Simulation summary

Cu₂SrO₂ in I4₁/amd, #141
functional: r2SCAN+rVV10
K0: 87 GPa

Sr₃SiO₅ in P4/ncc, #130
functional: r2SCAN meta-GGA
K0: 63 GPa

CaSc4O6 in Cmcm
functional: r2SCAN meta-GGA
K0: 162 GPa

BaPd5Sn3 in Cmcm
functional: r2SCAN meta-GGA
K0: 96 GPa